Computed values

[MS2] Ti6N (P-31m, #162), +0.5% biaxial strain parallel to (0001): DOS within ~0.2 eV of E_F = 0.738 states/eV per atom
[DFT-r2SCAN] BaHfAs2O8 (C2/m), at 16 GPa (remark: without LO-TO splitting): highest phonon wavenumber at q = 0 (without LO–TO splitting) = 969 cm⁻¹
[WC] Hg4SeTe3 (P3m1, #156): lowest optical phonon frequency at Γ (imaginary shown as negative) = 18.20 cm⁻¹
[DFT-HSE06] Zn2ScNO2 (Cmc2_1, #36), constrained to the Zn2GaNO2 lattice: theoretical bandgap energy = 3.79 eV